Simulation summary

With LDA (VWN)+SOC, we obtain for a 2D sheet of molybdenum disulfide a calculated lowest direct band-gap energy E_dir of 1.705 eV. With PBE+D3, we obtain for a 2D sheet of bismuth sulfide (parallel bilayer, S-on-S stacking) a calculated lowest direct band-gap energy E_dir of 1.024 eV. With PBE+D2, we obtain for a sheet of In2SeS (two layers, turned 180°, Se over In) a calculated lowest direct band-gap energy E_dir of 1.275 eV. With rev-vdW-DF2, we obtain for a 2D sheet of tungsten diselenide (bilayer, one layer rotated by 180°, Se directly above W) a calculated lowest direct band-gap energy E_dir of 1.574 eV. With PBE+D3(BJ), we obtain for a sheet of SiSSe (two layers, turned 180°, Se over Se) a calculated lowest direct band-gap energy E_dir of 1.195 eV. Calculations on a 2D sheet of GaScS₃ with HSE06 yield a calculated lowest direct band-gap energy E_dir of 2.066 eV. With LDA, we obtain for a 2D sheet of tin disulfide (bilayer, parallel stacking, S over Sn) a calculated lowest direct band-gap energy E_dir of 1.438 eV. With PBE+D3(BJ), we obtain for a 2D sheet of GaInS₂ (180°-twisted bilayer, S-on-S stacking) a calculated lowest direct band-gap energy E_dir of 1.705 eV.